First-principles data

r2SCAN+rVV10 predicts that Zn3SeS2 in P3m1 has a magnetic moment of 0.00 μB/atom.
DFT (r2SCAN) predicts that a (010)-oriented surface of Ta3GaC in Cmcm (remark: on (010), with the saddle 0.57 eV below the gas) has a ΔE‡_diss from H2O(g) (r²SCAN) of 0.00 eV.
DFT (r2SCAN) gives Li4As2O7 in P-1 a magnetic moment of 0.00 μB/atom.
r2SCAN+rVV10 gives AgCrP2Se6 in C2 a calculated density of 4.95 g/cm³, a ΔE vs. competing phases of -42 meV per atom and a cohesive energy per atom of 3.37 eV/atom.
HSE06 (on a learned potential's structures, which DFT didn't relax again where its forces were small, with any size correction from that potential's own relaxations, and in HSE06's lattice) gives wolframite-type MgMoO4 in P2/c (remark: here with no correction for the supercell's size) a HSE06 hybrid-functional diffusion barrier of oxygen vacancies along the easiest route of 1.09 eV.
r2SCAN+rVV10 predicts that Na6Hf2O7 in P-1 has a heat of formation of -2.57 eV/atom.
DFT (r2SCAN) gives a (212)-oriented surface of YZrRu2 in P4/mmm a work function φ of 3.36 eV.
DFT (r2SCAN) gives Y4As3 in I-43d a magnetic moment of 0.31 μB/atom.
DFT (r2SCAN) gives a (100)-oriented surface of CdRuTe4 in P2/m (remark: perhaps lowered by a distortion) an E_surf of 0.21 J m⁻².
DFT (r2SCAN) predicts that LaFeTeO6 in P-31c has a max. atomic moment of 3.94 μ_B, a Js of 0.00 T and an energy change from FM to the most stable non-FM ordering of -5 meV per magnetic atom.
DFT (r2SCAN) gives a (013)-oriented surface of Ta2Si in Fddd a work function φ of 4.39 eV.
DFT (r2SCAN) gives Co3Pd5 in P4/mmm a max. atomic moment of 2.12 μ_B, a Js of 0.80 T, a magnitude of the spin polarisation of the Fermi-level density of states of 70 % and an energy change from FM to the most stable non-FM ordering of 12 meV per magnetic atom.
DFT (r2SCAN) gives a (121)-oriented surface of YMn2B6 in Immm (no spin) a work function φ of 4.42 eV.
RPBE predicts that a (211)-oriented surface of Ga3Se4 in P-43m has an E_surf of 0.02 J m⁻².
DFT (r2SCAN) gives the (010) surface of Cu2GeTeS2 in Imm2 (remark: on (010), next to Cu, Ge and S) a r2SCAN energy of H2 fragments coadsorbed on neighboring sites of 0.37 eV.
r2SCAN+rVV10 predicts that CsLi2BS3 in Pnma has a bulk modulus of 26 GPa.
DFT (r2SCAN) gives a (112)-oriented surface of Pd4AlSi in Pnma a work function φ of 4.54 eV.
DFT (r2SCAN) predicts that a (001)-oriented surface of Zn16GeSi7O32 in Cm has an E_surf of 0.98 J m⁻².
a search for surface states (r2SCAN+rVV10) predicts that ZnGaPS in Pmm2 has a calculated energy depth to which empty surface states extend into the bandgap of 0.00 eV, a calculated band gap narrowing due to occupied surface states of 0.00 eV and a calculated energy range of the band gap covered by surface states of 0.00 eV.
r2SCAN+rVV10 gives Sc2CuSe in Cmcm a heat of formation of -1.04 eV/atom.
a search for surface states (r2SCAN) gives Ga4Al2O9 in P-3c1 (face: (0 0 1), atoms: as cut) a calculated energy range of the band gap covered by surface states of 3.59 eV, a calculated band gap narrowing due to occupied surface states of 0.63 eV and a calculated energy depth to which empty surface states extend into the bandgap of 2.96 eV.
DFT (r2SCAN) gives LaZnB5O10 in P21/c a G of 74 GPa and a Young's modulus E of 192 GPa.
r2SCAN, against HSE06's band edges gives Mg on the Si site in alpha-Mg2SiO4 a defect donor level below the conduction band edge of 6.24 eV and a deepest defect level measured from the nearest band edge of 3.25 eV.
DFT (r2SCAN) gives a (100)-oriented surface of MgZnSi2P4 in I-4 an E_surf of 1.07 J m⁻².
r2SCAN+rVV10 gives a (110)-oriented surface of Al2SbAs in I-42d an ionization energy of 5.35 eV.
r2SCAN+rVV10 predicts that a (100)-oriented surface of MgHg2Cd2Se5 in I-4m2 has an E_surf of 0.43 J m⁻².
DFT (r2SCAN) gives Cu2InAlSe3S in P1 a magnetic moment of 0.00 μB/atom.
r2SCAN+rVV10 gives BiInS3 in Cmc21 a V/N of 25.1 Å3/atom.
DFT (r2SCAN) gives Na2ReO3 in C2/m a bulk modulus of 96 GPa.
G0W0@r2SCAN (with r2SCAN's spin-orbit coupling added) predicts that K2HfSe3 in C2/m has a calculated minimum direct band gap (G0W0+SOC) of 3.52 eV and a calculated difference between the direct and fundamental band gaps (G0W0+SOC) of 0.23 eV.
DFT (r2SCAN) predicts that a neutral N vacancy in Hf3TiN4 in R-3m has a ΔM_tot per vacancy of 0.00 μ_B.
DFT (r2SCAN) gives a (111)-oriented surface of MgVO3 in Cmcm an ionization energy of 4.46 eV.